Simulation summary

* Mo(110), with half a layer of O in threefold hollows (2×1), one impact of a neutral 15 eV Ar atom, incident along the normal, aimed at a point 0.1 Å from the highest atom, which is O, on a line that passes 0.10 Å from O 1.1 Å above the top and 1.65 Å from Mo at the top, slab at 0 K: r²SCAN molecular dynamics (remark: not checked against measurements; one trajectory, not a mean) number of the slab's bonds left broken 0.00
* shorted FeCAP made of (001)-oriented Pca21 Hf$_{0.5}$Zr$_{0.5}$O$_2$ and (111)-oriented, titanium-terminated TiN electrodes, 8 cation planes thick, ordered alloy, rock-salt TiN strained to fit the film, abrupt single-domain model, polarization counted from cubic fluorite, with Zr in place of all the outermost cations at its top interface, polarized away from the top interface: r²SCAN+rVV10 (remark: not checked against measurements; the film became distorted at an interface) out-of-plane zero-field polarization of the structure in the film's middle (counted from cubic fluorite) 49.0 μC/cm², electric displacement field in the film's middle 47.4 μC/cm², out-of-plane strain in the film's middle (relative to the bulk at the same in-plane lattice) 0.2 %, mean out-of-plane polar cation-anion offset in the bulk 0.29 Å
* CH$_3$CH$_2$I* → CH$_2$CH$_2$I* + H* on Rh(111) at an hfac precoverage of 1.3 nm⁻², 1.57 nm² cell, hfac: hexafluoroacetylacetonate: rev-vdW-DF2 (remark: not checked against measurements; an adsorbed state may be short-lived) reaction energy (each species adsorbed separately) 0.17 eV
* amorphous In-Zn oxide (In:Zn = 1:3), In atom (bonded to 6 O; 3.18 Å from the defect) at an O vacancy with one H 3.9 Å away (charge -1; as H on metal; the missing O was bonded to 1 In and 3 Zn; the metals nearest to the vacant site are Zn at 1.5 Å, Zn at 1.7 Å, Zn at 1.8 Å, Zn at 2.6 Å and Zn at 2.9 Å): DFT-r2SCAN (remark: not checked against measurements; a learned potential made the glass; metals trap two of the electrons, and in HSE06 such forms are almost never as stable as charge +1; without the cell's charged background, about 0.2 eV higher per unit of positive charge; with the core hole its sign may differ) initial-state In 1s binding-energy shift (relative to its element's mean in the defect-free film) -0.21 eV, initial-state In 1s binding-energy shift (relative to the same atom without the defect) -0.10 eV
* surface-hydroxylated anatase TiO$_2$(001) (4.7 OH_t/nm²), C atom (bonded to 2 H and 2 C; one of 2 alike) of intact adsorbed BuPO3H2, coverage 0.78 per nm²: PBEsol ΔSCF on r²SCAN+rVV10 geometries (remark: not checked against measurements; the real surface's full reconstruction is left out) core-level C 1s binding-energy shift (relative to C bonded to 2 H and 2 C in gaseous BuPO3H2, a mean over 2 such atoms) -0.33 eV
* amorphous Ga-Zn oxide (Ga:Zn = 5:1), O atom (bonded to 3 Ga; 2.97 Å from the defect) at an O vacancy (charge +2; the missing O was bonded to 3 Ga; nearest metals Ga at 1.9 Å, Ga at 2.6 Å, Ga at 2.8 Å, Ga at 3.0 Å and Ga at 3.0 Å): DFT-r2SCAN (remark: such values missed their lab check; a learned potential made the glass; includes a lasting rearrangement of the glass) quadrupole coupling C_Q of ¹⁷O 5.05 MHz, field-gradient asymmetry η 0.34
* rutile germanium(IV) oxide (space group No. 136), complex formed by a missing O atom and a N-on-O substitution, charge 0, spin 1/2, about C2v symmetry, nucleus: Ge with 1 N at 1.80 Å and 4 O at 1.82 to 1.93 Å, 3.65 Å from the atom with the most spin, mean of 2 alike: r²SCAN on HSE06 geometries (remark: this charge is never the stable one) quadrupole coupling eQVzz/h of ⁷³Ge 60.8 MHz, net spin on the atom (in its Voronoi cell) 0.135 electrons
* Ga-Zn-O in the amorphous phase (Ga:Zn at. ratio 1:1), O atom (neighbours Ga at 1.88 Å (which has 4 O), Ga at 1.94 Å (4 O), Zn at 2.11 Å (4 O), Zn at 2.12 Å (4 O)), defect-free, quenched sample 4, 1 eV broadening, energy scale calibrated to ZnO's measured peak: r²SCAN with a full core hole (remark: not checked against measurements; a learned potential made the glass) peak cross-section of the O K-edge absorption (1st of 2 peaks) 1.31 Mb, peak cross-section of the O K-edge absorption (2nd of 2 peaks) 0.58 Mb
* HCOO on O-precovered Ru(0001) (5.9 O/nm²), 1.02 nm² cell: optB88-vdW//rev-vdW-DF2 (remark: the same calculation in rev-vdW-DF2 missed its lab check on clean surfaces) formation energy (against H2O(g), CH4(g) and H2(g)) 0.71 eV, change in adsorption energy from the clean surface (positive if weaker) 0.17 eV
* reaction HfH(cyclo[CCHCHCHCH])Cp(NH)* → Hf(cyclo[CCHCHCHCH])Cp(NH)* + H* on Hf/N-terminated HfN(100): r²SCAN+rVV10//rev-vdW-DF2 (remark: this method puts whole depositions too far uphill) reaction energy (each species adsorbed separately) 0.37 eV
* gaseous SnBr3, name: tin tribromide: G0W0@ωB97X-D3(BJ)//ωB97X-D3(BJ) (remark: not checked against measurements) binding energy of occupied level 7 (counted from the highest, with levels of like energy grouped) 12.6 eV, binding energy of occupied level 8 (counted from the highest, with levels of like energy grouped) 12.9 eV, binding energy of occupied level 9 (counted from the highest, with levels of like energy grouped) 16.0 eV, binding energy of occupied level 10 (counted from the highest, with levels of like energy grouped) 16.5 eV, binding energy of occupied level 11 (counted from the highest, with levels of like energy grouped) 24.1 eV, binding energy of occupied level 12 (counted from the highest, with levels of like energy grouped) 24.5 eV
* tin substituting for gallium near the interface of amorphous HfO$_2$ on amorphous InGaZnO$_4$, 1.2 Å into the amorphous InGaZnO4 from interface 1: DFT-HSE06 (remark: one site in one model; shallow levels aren't counted; includes a wider rearrangement of the stack) stable charge across the gap of amorphous InGaZnO4 1 e
* wurtzite ZnO (space group P63mc), Al on Zn's site next to N on O's site, in its lowest form at each charge: DFT-HSE06 (remark: the pair may not be bound; not checked against measurements) transition level above the valence band top at a hydrostatic volume change of -1.5% (+1/0) 0.617 eV, transition level above the valence band top at a hydrostatic volume change of +1.5% (+1/0) 0.693 eV, transition level above the valence band top at -2% biaxial strain in the (001) plane (+1/0) 0.491 eV, transition level above the valence band top at +2% biaxial strain in the (001) plane (+1/0) 0.815 eV, transition level above the valence band top at -1% strain under uniaxial stress along [100] in the most favourable orientation (+1/0) 0.613 eV, transition level above the valence band top at +1% strain under uniaxial stress along [100] in the most favourable orientation (+1/0) 0.660 eV
* anatase TiO$_2$ (I41/amd) doped with Sn on 1.56% of the Ti sites (4.6×10²⁰ cm⁻³), periodic array of neutral dopants, at the undoped r2SCAN lattice: DFT-r2SCAN (remark: not checked against measurements) mean linear lattice strain if the cell were freed 0.113 %, lattice strain along c if the cell were freed 0.222 %, lattice strain perpendicular to c if the cell were freed 0.058 %, linear lattice strain per dopant density 2.47 Å³, calculated change in the band gap from the dopants' lattice strain alone 0.002 eV
* clean (001) facet of m-WO$_3$, etch step CHF3(g) → CHF2 (on 1 O) + F (on 1 W) (CHF3 breaking its C-F bond), 1.08 nm² cell: r²SCAN+rVV10 zero-point correction to the activation barrier (from the adsorbed state) -0.03 eV, zero-point correction to the transition-state energy (relative to the separated reactants) 0.00 eV, zero-point correction to the adsorption energy before reaction 0.03 eV, zero-point correction to the reaction energy (from the separated reactants to the product) 0.04 eV
* interstitial oxygen close to the interface between Al$_2$O$_3$ and GaN(0001), 0.1 Å into the amorphous Al2O3 from interface 2, the N face, (000-1), of GaN against Al2O3, bonded to 3 Al at charge 0, bonded to 3 Al at charge -2: HISS (remark: one site in one model; includes a wider rearrangement of the stack; the defect moves or rebonds away from this site; not converged with the cell's size; its depth differs with its charge; the same calculation in HSE06 missed its lab check) effective correlation energy U (charge -1) -1.19 eV